{"formula": "Ba2InNbO6", "sg": "Fm-3m", "xc": "a calculation of effective masses (r2SCAN on HSE06's structure, without spin-orbit coupling)", "mean hole mass [mₑ]": 2.13, "density-of-states mass of the electrons [mₑ]": 6.07, "electron mass in the lightest direction [mₑ]": 2.43, "electron mass in the heaviest direction [mₑ]": 2.43, "electrons' distance to the next band at their edge [eV]": 0.61, "density-of-states mass of the holes [mₑ]": 7.11}
{"formula": "6R-PbI2", "xc": "r2SCAN+rVV10, averaged at 300 K", "mean hole mass [mₑ]": 1.045}
{"formula": "Cs2AgPdCl5", "sg": "P4/mmm", "xc": "r2SCAN, averaged at 300 K", "mean hole mass [mₑ]": 0.616}
{"formula": "BeZn2Te3", "sg": "Cc", "xc": "r2SCAN, averaged at 300 K", "mean hole mass [mₑ]": 0.508}
{"formula": "Sn3OS2", "sg": "Cmcm", "xc": "r2SCAN+rVV10, averaged at 300 K", "mean hole mass [mₑ]": 0.36}
{"formula": "TiNaON", "sg": "Pmmn", "xc": "r2SCAN, averaged at 300 K", "mean hole mass [mₑ]": 0.64}
{"formula": "Sr4LiB3N6", "sg": "Im-3m", "xc": "r2SCAN+rVV10, averaged at 300 K", "mean hole mass [mₑ]": 0.89}
{"formula": "Na2O2", "sg": "P-62m", "xc": "r2SCAN, averaged at 300 K", "mean hole mass [mₑ]": 3.54}